{"compound": "Pb5S2Se3", "space_group": "I4/mmm", "system": "(100) surface, 4.3 Å film", "method": "PBEsol", "⟨dNN⟩ [Å]": 2.769, "z_max − z_min of the slab's atomic positions [Å]": 2.414, "min. internuclear distance [Å]": 2.708}
{"compound": "PdAu(11-20)", "space_group": "No. 187", "system": "7.0 Å slab", "method": "PBEsol", "⟨dNN⟩ [Å]": 2.690, "z_max − z_min of the slab's atomic positions [Å]": 5.529, "min. internuclear distance [Å]": 2.620}
{"compound": "MnFe2CoNi2(001)", "space_group": "No. 10", "system": "6.1 Å slab", "method": "PBE", "⟨dNN⟩ [Å]": 2.442, "z_max − z_min of the slab's atomic positions [Å]": 4.099, "min. internuclear distance [Å]": 2.411}
{"compound": "TaWC(11-20)", "space_group": "No. 156", "system": "4.6 Å slab", "method": "PBEsol", "⟨dNN⟩ [Å]": 2.073, "z_max − z_min of the slab's atomic positions [Å]": 3.072, "min. internuclear distance [Å]": 2.038}
{"compound": "W2MoSi6(100)", "space_group": "No. 12", "system": "15.6 Å slab", "method": "PBEsol", "⟨dNN⟩ [Å]": 2.562, "z_max − z_min of the slab's atomic positions [Å]": 14.19, "min. internuclear distance [Å]": 2.512}
{"compound": "TiCrSb2(10-10)", "space_group": "No. 164", "system": "3.5 Å slab", "method": "PBEsol", "remark": "doubtful", "⟨dNN⟩ [Å]": 2.670, "z_max − z_min of the slab's atomic positions [Å]": 2.108, "min. internuclear distance [Å]": 2.648}
{"compound": "Co2GaSn(110)", "space_group": "No. 123", "system": "6.4 Å slab", "method": "PBE", "⟨dNN⟩ [Å]": 2.541, "z_max − z_min of the slab's atomic positions [Å]": 4.907, "min. internuclear distance [Å]": 2.433}
{"compound": "ReSSe", "space_group": "No. 164", "system": "sheet, layer number N = 1", "method": "PBE+D3(BJ)", "⟨dNN⟩ [Å]": 2.444, "z_max − z_min of the atomic positions [Å]": 3.459, "lattice parameter a [Å]": 3.082}
{"compound": "TaNbP2", "space_group": "Imm2", "system": "(010) surface, 5.0 Å film", "method": "PBE", "⟨dNN⟩ [Å]": 2.461, "z_max − z_min of the slab's atomic positions [Å]": 3.432, "min. internuclear distance [Å]": 2.385}
{"compound": "HfTa2C3", "space_group": "I4/mmm", "system": "(001) surface, 13.5 Å film", "method": "r2SCAN", "⟨dNN⟩ [Å]": 2.196, "z_max − z_min of the slab's atomic positions [Å]": 11.39, "min. internuclear distance [Å]": 2.093}
{"compound": "Ti3AgS3(0001)", "space_group": "No. 194", "system": "4.5 Å slab", "method": "LDA", "⟨dNN⟩ [Å]": 2.373, "z_max − z_min of the slab's atomic positions [Å]": 3.064, "min. internuclear distance [Å]": 2.322}
{"compound": "bcc Ta(110)", "system": "11.6 Å slab", "method": "PBEsol", "⟨dNN⟩ [Å]": 2.776, "z_max − z_min of the slab's atomic positions [Å]": 9.069, "min. internuclear distance [Å]": 2.760}
{"compound": "HfSn2", "system": "(0001) film, ca. 13 Å thick, outermost tin exchanged for indium", "method": "PBEsol", "⟨dNN⟩ [Å]": 2.941, "z_max − z_min of the atomic positions [Å]": 10.37, "first-neighbor distance from a substitutional site to the film's host atoms [Å]": 3.052}
{"compound": "RuNiAl2(110)", "space_group": "No. 123", "system": "6.3 Å slab", "method": "PBEsol", "⟨dNN⟩ [Å]": 2.490, "z_max − z_min of the slab's atomic positions [Å]": 4.235, "min. internuclear distance [Å]": 2.415}
{"compound": "InAlN2", "space_group": "R-3m", "system": "(10-10) surface, 3.6 Å film", "method": "PBE", "⟨dNN⟩ [Å]": 1.876, "z_max − z_min of the slab's atomic positions [Å]": 3.773, "min. internuclear distance [Å]": 1.650}
{"compound": "FeTi2S4", "space_group": "C2/m", "system": "(001) surface, 10.0 Å film", "method": "LDA", "remark": "doubtful", "⟨dNN⟩ [Å]": 2.249, "z_max − z_min of the slab's atomic positions [Å]": 9.453, "min. internuclear distance [Å]": 2.206}
{"compound": "Pd", "system": "(10-10) film, ca. 9 Å thick, outermost palladium exchanged for copper", "method": "PBEsol", "⟨dNN⟩ [Å]": 2.521, "z_max − z_min of the atomic positions [Å]": 6.618, "first-neighbor distance from a substitutional site to the film's host atoms [Å]": 2.521}
{"compound": "hcp Ag(10-10)", "space_group": "No. 194", "system": "14.9 Å slab", "method": "PBEsol", "⟨dNN⟩ [Å]": 2.830, "z_max − z_min of the slab's atomic positions [Å]": 13.03, "min. internuclear distance [Å]": 2.798}
{"compound": "Cd3SSeTe(010)", "space_group": "No. 8", "system": "8.7 Å slab", "method": "PBEsol", "⟨dNN⟩ [Å]": 2.554, "z_max − z_min of the slab's atomic positions [Å]": 7.352, "min. internuclear distance [Å]": 2.464}
{"compound": "Ni2B(100)", "space_group": "No. 140", "system": "7.4 Å slab", "method": "r2SCAN", "⟨dNN⟩ [Å]": 2.001, "z_max − z_min of the slab's atomic positions [Å]": 6.382, "min. internuclear distance [Å]": 1.941}
{"compound": "AlCu(110)", "space_group": "No. 123", "system": "4.0 Å slab", "method": "PBEsol", "⟨dNN⟩ [Å]": 2.518, "z_max − z_min of the slab's atomic positions [Å]": 2.145, "min. internuclear distance [Å]": 2.413}
{"compound": "Bi2Te2S", "system": "sheet", "method": "PBE", "⟨dNN⟩ [Å]": 2.919, "z_max − z_min of the atomic positions [Å]": 7.808, "lattice parameter a [Å]": 4.309, "b lattice parameter [Å]": 7.436, "Te–neighbour distance averaged over the 3 closest atoms [Å]": 3.168, "S–neighbour distance averaged over the 3 closest atoms [Å]": 2.775}
{"compound": "TiW3Al2C2(11-20)", "space_group": "No. 156", "system": "7.5 Å slab", "method": "PBEsol", "⟨dNN⟩ [Å]": 2.209, "z_max − z_min of the slab's atomic positions [Å]": 6.317, "min. internuclear distance [Å]": 2.004}
{"compound": "GaAl2As2P", "space_group": "P3m1", "system": "(11-20) surface, 4.0 Å film", "method": "r2SCAN", "⟨dNN⟩ [Å]": 2.340, "z_max − z_min of the slab's atomic positions [Å]": 2.513, "min. internuclear distance [Å]": 2.283}